Calculated properties

Ba2H7O7Tl (C2/c, No. 15)
functional: r2SCAN meta-GGA
ν of the strongest IR band: 3271 cm-1
integrated molar absorption coefficient of the strongest IR band: 3488 km/mol
total infrared absorption intensity: 9834 km/mol
frequency of the highest polar LO mode: 3778 cm-1

KVO2(SO4) (P212121)
functional: r2SCAN meta-GGA
ν of the strongest IR band: 578 cm-1
integrated molar absorption coefficient of the strongest IR band: 1527 km/mol
total infrared absorption intensity: 7848 km/mol
frequency of the highest polar LO mode: 1296 cm-1

AsIn3Se3 (Pmn21, No. 31)
functional: r2SCAN+rVV10 and r2SCAN
ν of the strongest IR band: 212 cm-1
integrated molar absorption coefficient of the strongest IR band: 195 km/mol
total infrared absorption intensity: 1291 km/mol
frequency of the highest polar LO mode: 251 cm-1

Ba3S5Si (Pnma, No. 62)
functional: r2SCAN+rVV10 and r2SCAN
ν of the strongest IR band: 549 cm-1
integrated molar absorption coefficient of the strongest IR band: 665 km/mol
total infrared absorption intensity: 3479 km/mol
frequency of the highest polar LO mode: 577 cm-1